First-principles data

* MnNi$_3$O$_4$ (Pm$\bar{3}$m), temperature: 300, grain: 20: r²SCAN+U share of the heat-carrying phonons' scattering that is by four-phonon collisions at 300 K by the Boltzmann equation in r2SCAN+U 8.1 %, free path beyond which half of the heat is carried at 300 K by the Boltzmann equation in r2SCAN+U 198.0 nm
* Be$_2$GeS$_4$ (I$\bar{4}$2m): r²SCANh calculated least direct gap 3.86 eV, density 2.96 g/cm³, energy above competing phases 39 meV/atom
* (1 0 1) Ta$_8$AlIO$_{25}$ surface (I$\bar{4}$): r2SCAN surface energy 0.80 J/m2
* Mo$_3$Sb$_4$AsTe$_2$ (I4/mmm), wavelength: 2000: HSE06 with independent particles, at 2000 nm refractive index at 2000 nm, if that lies below the direct gap, on HSE06's bands 4.44, birefringence at 2000 nm, if that lies below the direct gap, on HSE06's bands 0.021
* vacancy-ordered double perovskite cesium hexaiodoplatinate, carriers: holes: HSE06 hole mass in HSE06, in the lightest direction 1.43 mₑ, hole mass in HSE06, in the heaviest direction 1.43 mₑ, density-of-states mass of the holes in HSE06 2.58 mₑ, assured density-of-states mass of the holes in HSE06 2.58 mₑ, complexity factor of the holes in HSE06 2.4, assured complexity factor of the holes in HSE06 2.4
* SrRhGeH (P4/mmm): r2SCAN shear modulus 43 GPa, Young's modulus 106 GPa
* AlMnCaF$_7$ (P2/m): PBEsol shear modulus 31 GPa, Young's modulus 80 GPa
* GeSiSe$_3$ (C2/m): Kwant, on bands from HSE06 with spin-orbit coupling peak forward tunnelling current 0.0 log₁₀ of A/cm², tunnelling resistance at zero bias -1.9 log₁₀ of Ω cm², tunnelling current at a reverse bias of 0.3 V 3 log₁₀ of A/cm²
* ZnSi$_4$C$_3$N$_2$ (I$\bar{4}$m2): r2SCAN energy of formation -0.52 eV/atom
* sulvanite-type copper vanadium telluride, temperature: 300: r2SCAN lattice thermal conductivity along c at 300 K by the Boltzmann equation in r2SCAN 6.43 W/(m K)
* Mn$_3$Sb (Cmcm): r2SCAN density 6.59 g/cm³, energy above competing phases -6 meV/atom, cohesive energy 3.19 eV/atom, states at Fermi level 0.58 per eV per atom
* NaCl-type tin arsenide: r2SCAN energy of formation -0.05 eV/atom